Computed values

r2SCAN on HSE06 geometries predicts that a Mn substitutional on Si in beta-Si3N4 (P6_3/m, No. 176) (charge -1, spin 2, about Cs symmetry, nucleus: Mn with 4 N at 1.85 to 1.93 Å, part of the defect and with the most spin) has a spin-up minus spin-down electron count in the atom's Voronoi cell of 3.556 electrons.
RPBE on r2SCAN geometries gives the recoil ejection of Cl from the surface of initially bare Si(100), with buckled dimers (p(2×2)), then modified (added HCl: 1.7 per nm²) (kick along the outward normal to the Cl atom, which has 1 Cl-Si bond to the surface and is outermost, 1.18 nm² cell at 0 K) (remark: the same calculation in r2SCAN missed its lab check on differences between elements' cohesive energies) an energy cost of removing a neutral chlorine atom with all atomic positions fixed of 3.88 eV.